Simulation summary

elementary step Ru(dmpd)2* → Ru(CH₃C(CH)CHC(CH₂)CH₃)(dmpd)* + H* on NH-precovered Ru(0001) (7.5 NH/nm²), 1.59 nm² cell, dmpd: 2,4-dimethylpentadienyl; RPBE//rev-vdW-DF2 (remark: the layer has a lower arrangement that the search missed; it binds differently on the clean surface); energy of the transition state less that on the clean surface, both relative to the gas: 2.00 eV
zinc-blende GaP [F-43m], interstitial Ga, net spin 0 μB at charge +1 and 1 μB at charge 0; DD-r²SCAN (remark: one charge is never the lowest (negative U)); mass-weighted displacement ΔQ between the charge states (+1/0): 11.73 amu^½ Å; largest displacement of an atom between the charge states (+1/0): 1.16 Å
hydrolysis by water of the Si-Si bond of Si(OH)₃-Si(OH)₃ in aqueous solution (cluster model of silicon), microsolvated by 3 additional waters, in pure water, associative channel; r²SCAN-D4/SMD//B3LYP-D4 (remark: this method missed its lab check; in ωB97M-V/SMD it lies below a neighboring minimum, so is no barrier from that side); Gibbs energy of the first transition state relative to the separated reactants (Si-O forms and 2 H transfers, 25 °C): 66.0 kJ/mol
gas-phase proton-transfer reaction BBr₂I + HI → BBrI₂ + HBr; transition-state theory with Eckart tunneling on PW6B95-D3(BJ)//ωB97X-D3(BJ) (remark: the same calculation in ωB97M-V missed its lab check on rates); log10 of the rate constant in cm³ molecule⁻¹ s⁻¹ (100 °C, high-pressure limit): -25.2; log10 of the rate constant in cm³ molecule⁻¹ s⁻¹ (200 °C, high-pressure limit): -22.7; log10 of the rate constant in cm³ molecule⁻¹ s⁻¹ (300 °C, high-pressure limit): -21.0; log10 of the rate constant in cm³ molecule⁻¹ s⁻¹ (400 °C, high-pressure limit): -19.8
β-Si3N4 [P63/m], vacancy of Si next to interstitial H, net spin 0 μB at charge -1 and 1 μB at charge -2, in a metastable form at charge -2; DFT-r2SCAN (remark: one charge is never the lowest (negative U); one vibration describes it poorly; such values missed their lab check); effective phonon energy (charge -1, along the -1/-2 configuration coordinate): 86 meV; Huang Rhys factor (charge -2, from the geometry of charge -1): 93; effective phonon energy (charge -2, along the -1/-2 configuration coordinate): 32 meV
isolated Hf adatom at the B-type step (triangular microfacet) on Al(111); r²SCAN+rVV10 (remark: this method missed its lab check on metal adatoms; one such structure, met by chance); adsorption energy from the free atom, once it has entered or rearranged the surface: -6.688 eV
Al₇BN₈ [Cm, no. 8], substitutional Cd on the B site (Cd(B)), ordered alloy; DFT-HSE06 (remark: a charge may not be stable; the carriers may be the host's own; not checked against measurements); lowest stable charge: -3 e
Aurivillius-phase strontium bismuth tantalum oxide [Cmc2₁, no. 36], substitutional Cr on the Bi site (Cr(Bi)); DFT-r2SCAN; distance from the Cr atom to its nearest neighbour, O (charge +3): 1.57 Å; displacement of the Cr atom from the lattice site (charge +3): 0.93 Å; distance from the Cr atom to its nearest neighbour, O (charge 0): 1.85 Å; displacement of the Cr atom from the lattice site (charge 0): 0.52 Å; distance from the Cr atom to its nearest neighbour, O (charge -1): 1.97 Å; displacement of the Cr atom from the lattice site (charge -1): 0.95 Å
Ge4Se3S [P-1], Sb on Se's site, an ordered alloy, on the 2i site with 3 Ge neighbours at a mean 2.57 Å; DD-RSH-CAM (remark: a further charge may be stable; this method missed its lab check); highest stable charge: 0.00 e; lowest stable charge: -1 e
gas-phase dissociation GaMe3(py)⁻ → GaMe3⁻ + pyridine, py: pyridine; ωB97M-V//ωB97X-D3(BJ) (remark: not checked against measurements); dissociation energy at 0 K: 1.53 eV
the reaction Co(acac)3* → Co(CH3C(O)CHC(CH2)O)(acac)2* + H* on Co/Si-terminated CoSi(100) precovered with 3.8 I per nm², 1.56 nm² cell, acac: acetylacetonate; harmonic transition-state theory on RPBE//rev-vdW-DF2 (remark: the search may have missed a lower arrangement of the layer; any barrier to entering the layer is left out; may be too fast, as any rise to the separated fragments isn't counted); log10 of the reaction probability per collision from the gas (300 °C, if the layer doesn't block it): -41.5
Bi at the Σ7 (321)[-111] symmetric tilt grain boundary in bcc Mo, one solute atom per 0.93 nm²; DFT-r2SCAN (remark: only its sign was checked against measurements); Rice-Wang change in the work of separation per solute atom (negative if embrittling) (solute left where the cleavage finds it): -1.96 eV; change in the work of separation per area (solute left where the cleavage finds it): -0.34 J/m²
MoCl₄(ads) → MoCl₃(ads) + Cl(ads) on Mo₃Si(110) (Si termination, Si precoverage 8.9 nm⁻²), surface cell area 1.35 nm²; r²SCAN+rVV10//rev-vdW-DF2 (remark: the same calculation in rev-vdW-DF2 missed its lab check on clean surfaces' barriers; no saddle was found on the path); energy of the proposed path's top above the adsorbed reactant: 0.08 eV; energy of the proposed path's top relative to the gas-phase reactant: -2.19 eV; energy of the proposed path's top less that on the clean surface, both relative to the gas: 0.67 eV
the reaction CH3CH(CH3)OH* → CH3CH(CH3)O* + H* on Rh(111) precovered with 9.9 F per nm², 1.01 nm² cell; harmonic transition-state theory on optB88-vdW//rev-vdW-DF2 (remark: the same calculation in rev-vdW-DF2 missed its lab check on clean surfaces' barriers; any barrier to entering the layer is left out; may be too fast, as any rise to the separated fragments isn't counted); log10 of the reaction probability per collision from the gas (300 °C, if the layer doesn't block it): -3.6
a shorted capacitor of polar (Pca21) Hf0.5Zr0.5O2 (001) between Si-ended CoSi2(001) electrodes, 8 cation planes thick, ordered alloy, fluorite-type CoSi2 strained to fit the film, abrupt single-domain model, polarization counted from cubic fluorite, with 1/2 F added for each outermost cation at its top interface, polarized away from the top interface, at the interface that the polarization points toward; r²SCAN+rVV10 (remark: not checked against measurements; the electrode is strained by up to 5.1%; an electrode reconstructed); areal density of contacts from the film's O to the electrode's Si: 7.6 per nm²; shortest length of contacts from the film's O to the electrode's Si: 1.73 Å; mean length of contacts from the film's O to the electrode's Si: 1.73 Å; areal density of contacts from the film's Hf to the electrode's Si: 15.1 per nm²; shortest length of contacts from the film's Hf to the electrode's Si: 2.82 Å; mean length of contacts from the film's Hf to the electrode's Si: 2.96 Å
otherwise H-covered Si(001)-2×1, with its top layer of Ge, band of the symmetric Ge-Si stretch of Si bonded to two Ge (one mode per cell) at the reacting site after the step SiH2* → Si* + H2(g) (bridging the two atoms of one dimer (Ge and Ge)), cell area 2.4 nm²; DFT-PBEsol (remark: not checked against measurements; the product may have lower forms; rough, from few k-points); infrared intensity (per cell, summed over both in-plane directions): 8.8 km/mol
O vacancy near the interface of nitrided SiO2 on 4H-SiC(11-20), 2-coordinated site (all Si) in amorphous SiO₂, 2.0 Å away from interface 1; HISS (remark: one site in one model; the same calculation in HSE06 missed its lab check); transition level above valence band of 4H-SiC (+2/0): 0.16 eV
reaction Pt(Cp)* + O* → Pt* + cyclo[CH(O)CHCHCHCH]* on Pt(111); harmonic transition-state theory on rev-vdW-DF2 (remark: this method missed its lab check on barriers; the saddle is only one stage's, and another may be higher; a much lower path may exist; DFT didn't follow the whole path); log10 of the forward rate constant in s⁻¹ (200 °C, per site at unit coverages): -3.2; log10 of the forward rate constant in s⁻¹ (300 °C, per site at unit coverages): -0.6; log10 of the forward rate constant in s⁻¹ (400 °C, per site at unit coverages): 1.2; log10 of the backward rate constant in s⁻¹ (300 °C, per site at unit coverages): 3.4
hydroxylated anatase TiO2(001), with 4.7 terminal OH per nm², reaction O-H* + O-TiI3* → (O)2TiI2* + HI (later ligand exchange; following O-H* + TiI4 → O-TiI3* + HI; the grafted Ti is bonded to one O and one OH of the surface), 1.28 nm² cell; r²SCAN+rVV10; Bader charge of the reacting O atom at the transition state: -1.21 e; Bader charge of the reacting H atom at the transition state: 0.51 e; Bader charge of the reacting Ti atom at the transition state: 2.00 e; Bader charge of the reacting I atom at the transition state: -0.57 e
SiH₃CH₃* → CH₃* + SiH₃* on I-precovered, Si-terminated NbSi₂(101̄2) (5.2 I/nm²), surface cell area 1.53 nm²; RPBE//rev-vdW-DF2 (remark: the layer rearranges into a higher form than its reference, and a lower one may exist; an adsorbed state may be short-lived; the surface itself rearranges; a lower path, on which other bonds change too, may exist); reverse activation barrier from the separately adsorbed products: 2.69 eV
O vacancy with added N near the amorphous Al₂O₃/amorphous In₃GaZn₂O₈ interface, depth in a-In₃GaZn₂O₈ = 2.6 Å, relative to interface 1; DFT-r2SCAN (remark: one site in one model; the defect moves or rebonds away from this site; a lower structure may be missing; includes a wider rearrangement of the stack; an unsure charge correction; not checked against measurements); binding energy (positive if bound) relative to a free N atom (Fermi level at the VBM of amorphous In3GaZn2O8): 5.46 eV; binding energy (positive if bound) relative to a free N atom (Fermi level at mid-gap of amorphous In3GaZn2O8): 3.69 eV
amorphous Ga-Zn oxide (Ga:Zn = 1:2), O atom (of a hydroxyl; neighbours Zn at 1.96 Å (which has 4 O), Zn at 2.02 Å (4 O), Zn at 2.27 Å (4 O); H at 0.990 Å; 0.99 Å from the defect) at interstitial H (charge +1; as a hydroxyl; nearest metals Zn at 2.3 Å, Zn at 2.5 Å, Ga at 2.6 Å, Zn at 2.8 Å and Ga at 2.9 Å); r²SCAN with a full core hole (remark: such values missed their lab check; a learned potential made the glass; includes a lasting rearrangement of the glass); shift of the onset of the O K-edge absorption (relative to the same atom without the defect): 1.53 eV; shift of the centroid of the O K-edge absorption (relative to the same atom without the defect): 0.55 eV
clean Cu(111) surface, N atom (bonded to 2 C and Zr; N-C 1.44 to 1.45 Å, N-Zr 2.05 Å) of intact adsorbed Zr(NMe2)4, adsorbate coverage of 0.67 per nm²; RPBE ΔSCF on r²SCAN+rVV10 geometries (remark: not checked against measurements); core-level N 1s binding-energy shift (relative to N bonded to 2 C and Zr in gaseous Zr(NMe2)4, after adding the adsorbate-free surface's work function): -0.22 eV
gaseous Ti(C5Me5), name: (pentamethylcyclopentadienyl)titanium; binary-encounter-Bethe (BEB) theory on G0W0 levels//ωB97X-D3(BJ) (remark: not checked against measurements; a ground state's spin is unsure); total electron-impact ionization cross section at 50 eV: 31.0 Å²; total electron-impact ionization cross section at 70 eV: 32.1 Å²; total electron-impact ionization cross section at 100 eV: 30.8 Å²; total electron-impact ionization cross section at 200 eV: 24.0 Å²; total electron-impact ionization cross section at 500 eV: 14.0 Å²; total electron-impact ionization cross section at 1000 eV: 8.45 Å²
Ga₂O₃ with an amorphous structure, O atom (bonded to 3 Ga at 1.83 to 1.92 Å) (the higher in coupling of 2 such), undefected host, quenched structure no. 5; LAK on r²SCAN geometries (remark: such values missed their lab check; a learned potential made the glass); quadrupole coupling C_Q of ¹⁷O: 5.82 MHz
α-quartz silicon(IV) oxide, S–C defect pair (S(O)–C(Si)), charge +1, spin 1/2, about C1 symmetry, nucleus: O with 2 Si at 1.61 to 1.62 Å, 2.96 Å from the atom with the most spin; DFT-HSE06; principal ¹⁷O hyperfine value (smallest in size): 2.22 MHz; principal ¹⁷O hyperfine value (middle in size): 2.26 MHz; principal ¹⁷O hyperfine value (largest in size): -9.12 MHz; core-polarization part of the isotropic ¹⁷O hyperfine coupling: 2.90 MHz
hydroxylated monoclinic ZrO2(-111), with 4.5 bridging OH per nm², C atom (bonded to H, N and C) of intact adsorbed pyrrole, coverage 0.75 per nm²; PBEsol ΔSCF on r²SCAN+rVV10 geometries (remark: not checked against measurements); core-level C 1s binding-energy shift (relative to C bonded to H, N and C in gaseous pyrrole): -0.82 eV
near-interface Ga vacancy, HfO₂ on (110) GaAs, 3.3 Å into the GaAs from interface 2, the lower (110) face of GaAs against HfO2, at a site bonded to 4 As, Fermi level at the VBM of GaAs, against α-Ga; DFT-r2SCAN (remark: one site in one model; the defect moves or rebonds away from this site; not converged with the cell's size; not checked against measurements); formation energy (charge +3): 3.36 eV
clean Pd(111) surface, O atom (bonded to Mo, and to Pd of the surface) of intact adsorbed MoO2Cl2, adsorbate coverage of 0.95 per nm²; PBEsol ΔSCF on r²SCAN+rVV10 geometries (remark: its lab check passed, but had no case like this; at best metastable, as a reacted form is lower); core-level O 1s binding energy (from the Fermi level, calibrated to one measured line): 529.99 eV
elementary step COH* → CO* + H* on the Al/Cu-terminated θ-CuAl₂(101) surface; rev-vdW-DF2; O-H distance in the transition state (breaking bond): 1.36 Å; magnitude of the transition state's imaginary frequency (rigid slab): 1320 cm-1; net Bader charge on the adsorbate in the transition state: -2.54 e; zero-point correction to the forward barrier: -0.17 eV
NH₃-assisted hydrolysis of the Si–H bond of the silicon cluster model Si(SiH₃)F₂-H in aqueous solution, 3 additional explicit water molecules, 1 M etchant, associative mechanism; ωB97M-V/SMD//B3LYP-D4 (remark: this method missed its lab check); Gibbs energy of the reactant complex relative to the separated reactants (25 °C): 23.9 kJ/mol; Gibbs energy of the first transition state relative to the separated reactants (Si-O forms and 2 H transfers, 25 °C): 26.6 kJ/mol; Gibbs energy of the intermediate relative to the separated reactants (adduct, 25 °C): -21.9 kJ/mol; Gibbs energy of the second transition state relative to the separated reactants (Si-H breaks and H transfer, 25 °C): 40.5 kJ/mol; Gibbs energy of the product complex relative to the separated reactants (25 °C): -95.7 kJ/mol
an In dangling bond (backed by two P and one O) with added F near the interface of Al2O3 on In-terminated InP(001), 0.3 Å into the InP from interface 2, the lower cation-terminated (001) face of InP against Al2O3; HISS (remark: one site in one model; shallow levels aren't counted; a lower structure may be missing; the passivant also bonds to other atoms); stable charge across the gap of InP: 0.00 e